| Compound | Symmetry | System | Method | Remark | Result |
|---|---|---|---|---|---|
| Rb3K2AgSb2 | R-3m | (11-20) surface, 9.1 Å film | r2SCAN | - | avg. NN distance r$_{NN}$ 3.200 Å; film thickness measured between the outermost atomic centers 6.690 Å; shortest nearest-neighbor distance 2.668 Å |
| ScTeSe$_{4}$ | C2/m, no. 12 | nanosheet, N = 3 layers | r2SCAN+D3(BJ) | doubtful: the cells may differ in a second way, such as a distortion that only some of them made, so their differences needn't come from the stated change | avg. NN distance r$_{NN}$ 2.663 Å; thickness excluding van der Waals radii 14.56 Å; mean layer spacing 5.670 Å |